Compound, Case, Theory, Remark, Gain of s electrons in the atom's sphere (relative to the same atom without the defect)
non-crystalline In-Zn oxide of metal composition In:Zn = 1:1, "In atom (with a share of the trapped electrons; neighbours O at 2.11, 2.14, 2.26 and 2.46 Å; nearest metal In at 2.83 Å; 1.69 Å from the defect) at an O vacancy with one H 4.6 Å away (charge -1; as H on metal; the missing O was bonded to 3 In and 1 Zn; the metals nearest to the vacant site are In at 1.7 Å, In at 2.3 Å, In at 2.5 Å, In at 2.5 Å and Zn at 3.5 Å)", r²SCAN, "a learned potential made the glass; it may ionize in a larger cell; metals trap two of the electrons, and in HSE06 such forms are almost never as stable as charge +1", 0.16
amorphous In-Ga-Zn oxide (In:Ga:Zn = 1:2:1), "Zn atom (with a share of the trapped electrons; neighbours O at 1.91, 2.16 and 2.23 Å; nearest metal Ga at 2.35 Å; 2.37 Å from the defect) at interstitial H (charge -1; as a hydroxyl; nearest metals Ga at 2.2 Å, Zn at 2.4 Å, Zn at 2.5 Å, Ga at 2.5 Å and Zn at 2.6 Å)", r²SCAN, "a learned potential made the glass; metals trap two of the electrons, and in HSE06 such forms are almost never as stable as charge +1; includes a lasting rearrangement of the glass", 0.10
non-crystalline In-Zn oxide of metal composition In:Zn = 1:2, "In atom (with a share of the trapped electrons; neighbours O at 2.14, 2.15 and 2.20 Å; nearest metal Zn at 2.58 Å; 1.81 Å from the defect) at an O vacancy (charge 0; the missing O was bonded to 2 In and 2 Zn; nearest metals In at 1.8 Å, Zn at 1.8 Å, Zn at 2.5 Å, In at 2.7 Å and Zn at 3.1 Å)", r²SCAN, a learned potential made the glass, 0.18
non-crystalline In-Ga oxide of metal composition In:Ga = 1:2, "Ga atom (with a share of the trapped electrons; neighbours O at 1.87, 1.88 and 1.90 Å; nearest metal In at 2.51 Å; 2.92 Å from the defect) at an O vacancy holding one H (charge -1; as H on metal; the missing O was bonded to 3 Ga; nearest metals Ga at 1.6 Å, Ga at 2.1 Å, Ga at 2.9 Å, In at 3.1 Å and In at 3.4 Å)", r²SCAN, "a learned potential made the glass; metals trap two of the electrons, and in HSE06 such forms are almost never as stable as charge +1; includes a lasting rearrangement of the glass", 0.12
amorphous Ga-Zn oxide (Ga:Zn = 5:1), "Ga atom (with a share of the trapped electrons; neighbours O at 1.81, 1.98 and 2.02 Å; nearest metal Ga at 2.32 Å; 2.51 Å from the defect) at an O vacancy holding one H (charge -1; as H on metal; the missing O was bonded to 3 Ga; nearest metals Ga at 1.8 Å, Ga at 1.8 Å, Ga at 2.5 Å, Ga at 3.4 Å and Ga at 3.7 Å)", r²SCAN, a learned potential made the glass; metals trap two of the electrons, 0.11
amorphous In-Ga-Zn-O (In:Ga:Zn = 5:1:6), "In atom (with a share of the trapped electrons; neighbours O at 2.13, 2.13 and 2.22 Å; nearest metal Ga at 2.95 Å; 1.57 Å from the defect) at an O vacancy (charge 0; the missing O was bonded to 2 In and 1 Ga; nearest metals In at 1.6 Å, Ga at 1.7 Å, In at 2.4 Å, Zn at 3.3 Å and In at 3.6 Å)", r²SCAN, a learned potential made the glass; it may ionize in a larger cell, 0.16
amorphous In-Ga oxide (In:Ga = 1:5), "Ga atom (with a share of the trapped electrons; neighbours O at 1.86, 1.91 and 1.98 Å; nearest metal Ga at 2.38 Å; 5.47 Å from the defect) at interstitial H (charge -1; as a hydroxyl; nearest metals Ga at 2.6 Å, Ga at 2.6 Å, Ga at 2.8 Å, Ga at 2.8 Å and In at 3.0 Å)", r²SCAN, "a learned potential made the glass; the structure isn't a minimum in HSE06; metals trap two of the electrons, and in HSE06 such forms are almost never as stable as charge +1; includes a lasting rearrangement of the glass", 0.12
amorphous InGaZnO4, "In atom (with a share of the trapped electrons; neighbours O at 2.13, 2.26, 2.32, 2.33 and 2.60 Å; nearest metal In at 2.93 Å; 2.01 Å from the defect) at an O vacancy with one H 4.2 Å away (charge -1; as H on metal; the missing O was bonded to 2 In, 1 Ga and 1 Zn; the metals nearest to the vacant site are In at 1.6 Å, In at 2.0 Å, Zn at 2.2 Å, Ga at 3.3 Å and Ga at 3.4 Å)", r²SCAN, "a learned potential made the glass; metals trap two of the electrons, and in HSE06 such forms are almost never as stable as charge +1", 0.14
amorphous In-Ga-Zn oxide (In:Ga:Zn = 1:4:1), "Ga atom (with a share of the trapped electrons; neighbours O at 1.97, 2.01 and 2.04 Å; nearest metal Zn at 2.90 Å; 1.65 Å from the defect) at an O vacancy with one H 3.1 Å away (charge -1; as H on metal; the missing O was bonded to 3 Ga; the metals nearest to the vacant site are Ga at 1.6 Å, Ga at 2.3 Å, Ga at 2.6 Å, Ga at 3.0 Å and Zn at 3.2 Å)", r²SCAN, "a learned potential made the glass; it may ionize in a larger cell; metals trap two of the electrons, and in HSE06 such forms are almost never as stable as charge +1; includes a lasting rearrangement of the glass", 0.27